LDA gives In5N2PSbAs in Cm (remark: doubtful: it includes the strain energy of another functional's geometry) a formation enthalpy of 0.00 eV atom⁻¹. PBEsol predicts that In4Sn in C2/m, monoclinic (under biaxial strain of -0.75% in the (001) plane) has an average volume per atom of 25.4 Å³ per atom. In experiments on Sc2Se3 (Fddd), the band gap is 2.13 eV. GW (G₀W₀@r2SCAN) predicts that Sc2Se3 in R-3c, rhombohedral has a calculated VBM–CBM gap of 2.41 eV. rVV10 gives SnPtS2Te2 in P3m1, trigonal (under biaxial strain of -1% in the (0001) plane) (remark: doubtful: it relaxed to a cell whose proportions differ from the given one's by over 8%; without LO-TO splitting) a highest Γ-point phonon frequency of 266 cm^-1. PET-OMat-S (machine-learned potential) gives MgMnNi2C in P4/mmm (remark: not the ground state) a formation enthalpy of -0.12 eV atom⁻¹. r2SCAN predicts that ZrRhP in F-43m has a static dielectric constant of 20.7. r2SCAN predicts that Sc2C3N6 in C2/m has an electron effective mass of 0.85 m0. HSEsol gives IrNi2InB in P4/mmm an electronic DOS in a window of about ±0.2 eV centered on the Fermi energy of 0.353 states/eV per atom.